DFT results

Si0.5Ge0.5(100)-(2×1), with one F on each dimer atom, etch step (*Si)2(*SiF)GeF + H(g) → (*Si)2GeHF + *SiF• (H• breaking the Ge-Si dimer bond, from the Ge side), at a site where one Ge atom starts bonded to F at 1.74, Si at 2.40, Si at 2.41, Si at 2.46 Å, 1.22 nm² cell by r²SCAN+rVV10 (remark: one random arrangement of the alloy) → r(Ge–H) for the newly formed bond, product 1.53 Å